DFT results

Crystal & Case & Theory & Remark & (−2/0) level's depth below the conduction band minimum [eV] & (−1/0) level's depth below the conduction band minimum [eV] & (−2/−1) level's depth below the conduction band minimum [eV] \\
\hline
an interstitial O2 molecule in amorphous InGaZnO4 (cooled at 270 K/ps) & at a site beside a void where it rests at charge 0 as a triplet O2 molecule, with O bonded to no metal, and O bonded to no metal & r2SCAN & a learned potential made the glass; not checked against measurements, and a related check on crystals missed; one site in one model; includes a lasting rearrangement of the glass & 0.32 & 0.40 & 0.25 \\